Within DFT (r2SCAN), SrZnP (Pnma) is found to have a mean Bader effective charge Q_B of Sr of 1.43 e, a mean Bader effective charge Q_B of Zn of 0.08 e and a mean Bader effective charge Q_B of P of -1.50 e.
strontium palladium copper antimonide (Sr₂Pd₄CuSb₃) (P4̄m2, No. 115) was studied in DFT (r2SCAN), where its Cu quadrupolar coupling magnitude equals 15.4 MHz and its highest Cu NQR frequency equals 7.70 MHz.
Within DFT (r2SCAN), MgRuSi (P4/nmm) is found to have a real part ε_1 of the complex permittivity for 633 nm light of 1.1 and an ε″(633 nm) of 18.
Within r²SCAN+rVV10 shifted to the HSE06 gap, HfTe₅ (hafnium pentatelluride) (Cm, No. 8) is found to have a computed onset–gap separation (E_onset − E_gap) of 0.36 eV, an optical absorption edge at 10 μm⁻¹ (direct transitions only) of 1.08 eV, a direct absorption coefficient at 589 nm of 65 per μm and a limiting efficiency of a 0.5-micrometre-thick solar cell based on the direct absorption spectrum of 13.0 %.
lithium calcium chloride (Li₆CaCl₈) (Fm3̄m, No. 225) was studied in DFT (r2SCAN), where its m*_DOS (electrons) equals 0.89 m_e, its effective conduction band density of states (300 K) equals 2.1e+19 cm⁻³, its ΔE to next CB equals 0.00 eV, its hole mass equals 2.3 m_e, its m_dh* equals 7.3 m_e and its effective valence band density of states (300 K) equals 5e+20 cm⁻³.
C₁₈H₈Ag₃N₃O₃ (C2/c, No. 15) was studied in hybrid DFT (HSE06), where its computed minimum direct band gap equals 2.98 eV and its computed energy gap including spin-orbit interaction equals 2.88 eV.
Y₄ZnGa₃ intermetallic (P4/mmm, No. 123) was studied in DFT (r2SCAN), where its 450 nm reflectance equals 60 %, its 550 nm reflectance equals 60 %, its 633 nm reflectance equals 60 % and its 650 nm reflectance equals 60 %.
Within DFT (r2SCAN), Mg₄Sb₂N (I4/mmm, No. 139) is found to have a 5s-projected local density of states at the Fermi level per eV per antimony atom of 0.008, a 5p-projected local density of states at the Fermi level per eV per antimony atom of 1.20 and a 2p-projected local density of states at the Fermi level per eV per nitrogen atom of 0.27.